DFT results

When Ni replacing Sc at the Σ3 (112) symmetric tilt boundary about [1-10] in Cu3Au-type Al<sub>3</sub>Sc (solute swapped for a Sc atom 0.4 Å from the plane of the boundary, one per 1.64 nm² of boundary area) is calculated with r2SCAN (remark: not checked against measurements; the solute relaxes over 1 Å off that site), the solute binding energy relative to a substitutional site in bulk Al<sub>3</sub>Sc, negative if bound is -0.92 eV. We ran r2SCAN on W_Al at the Al<sub>3</sub>Sc(111)/α-quartz SiO<sub>2</sub>(0001) coincidence interface with O-terminated SiO<sub>2</sub> (solute occupying an Al site 2.8 Å from the interface plane, one per 0.87 nm², surface cells matched 3:4, rotated by 30°, SiO<sub>2</sub> strained 1.7% and 1.7%) (remark: not checked against measurements; an idealized interface, with no sites tried inside the SiO2; the partner has distorted; a lower structure may exist) and found that its solute binding energy relative to a substitutional site in bulk Al<sub>3</sub>Sc, negative if bound is -0.24 eV. We ran r2SCAN on Ru at the Sc site in the (111)-oriented Al<sub>3</sub>Sc/TiN coincidence-lattice interface with N-terminated TiN (1 solute per 0.87 nm², 1:4 surface unit cell match, twist angle 0°, TiN strain -3.4% and -3.4%) (remark: not checked against measurements; an idealized interface, with no sites tried inside the TiN) and found that its energy change on moving the solute from a substitutional site in bulk Al<sub>3</sub>Sc to the most stable segregation site is -0.44 eV. When P-for-Al substitution at the Al<sub>3</sub>Sc(111)‖3C-SiC(111) (Si-terminated) coincidence interface (1 solute per 1.16 nm², 4:13 surface unit cell match, twist angle 13.9°, SiC strain 4.1% and 4.1%) is calculated with RPBE (remark: not checked against measurements; an idealized interface, with no sites tried inside the SiC), the energy change on moving the solute from a substitutional site in bulk Al<sub>3</sub>Sc to the most stable segregation site is -0.96 eV.